[PBEsol] RuTiO4 in Cmmm, lattice fixed to that of ZrTiO4: average nearest-neighbor distance ⟨dNN⟩ = 2.001 Å, mean Ru-site bond distance (CN = 6) = 2.017 Å
[PBE] ZrGeO4 (zirconium germanate) in Cmmm, lattice fixed to that of TiGeO4: average nearest-neighbor distance ⟨dNN⟩ = 1.890 Å, mean Zr-site bond distance (CN = 6) = 2.028 Å
[PBEsol] Pd2CuBi in P-6m2, lattice fixed to that of Pd2CuSn: average nearest-neighbor distance ⟨dNN⟩ = 2.590 Å, mean Bi-site bond distance (CN = 6) = 2.657 Å
[rev-vdW-DF2] MnCl2 (manganese(II) chloride) in C2/m, (001) biaxial strain, ε∥ = -3%, ε⊥ = 0: average nearest-neighbor distance ⟨dNN⟩ = 2.495 Å, shortest Cl–neighbor distance in the first coordination shell = 2.495 Å, distance from Cl to its farthest first-shell neighbor = 2.501 Å
[LDA] Cs2TlFeF6 in Fm-3m, applied [110]–[001] shear of +1.12%: average nearest-neighbor distance ⟨dNN⟩ = 2.236 Å, shortest Fe–neighbor distance in the first coordination shell = 1.923 Å, distance from Fe to its farthest first-shell neighbor = 1.923 Å
[PBEsol] Ti3CoSi8 in Pm-3m, lattice fixed to that of CoNi3Si8: average nearest-neighbor distance ⟨dNN⟩ = 2.192 Å, mean Ti-site bond distance (CN = 8) = 2.390 Å
[PBEsol] rutile iridium oxide, (001) biaxial strain, ε∥ = -2.25%, ε⊥ = 0: average nearest-neighbor distance ⟨dNN⟩ = 1.924 Å, shortest Ir–neighbor distance in the first coordination shell = 1.924 Å, distance from Ir to its farthest first-shell neighbor = 1.971 Å
[PBEsol] WMoN2 in P-6m2, applied [1-100]–[0001] shear of +3.6%: average nearest-neighbor distance ⟨dNN⟩ = 2.130 Å, shortest N–neighbor distance in the first coordination shell = 2.120 Å, distance from N to its farthest first-shell neighbor = 2.222 Å
[PBEsol] Mg4SnSiO8 in P3m1, uniaxially strained by +1.5% along [0001], zero transverse strain: average nearest-neighbor distance ⟨dNN⟩ = 1.870 Å, shortest Si–neighbor distance in the first coordination shell = 1.663 Å, distance from Si to its farthest first-shell neighbor = 1.667 Å
[rev-vdW-DF2] WReS4 in P-6m2, lattice fixed to that of WReSe4: average nearest-neighbor distance ⟨dNN⟩ = 2.424 Å, mean S-site bond distance (CN = 3) = 2.424 Å
[PBEsol] MnNi in R-3m, lattice fixed to that of MoNi: average nearest-neighbor distance ⟨dNN⟩ = 2.642 Å, mean Mn-site bond distance (CN = 12) = 2.643 Å
[PBE] TiPtGe in F-43m, on the lattice of HfPtGe: average nearest-neighbor distance ⟨dNN⟩ = 2.672 Å, mean Ti-site bond distance (CN = 4) = 2.672 Å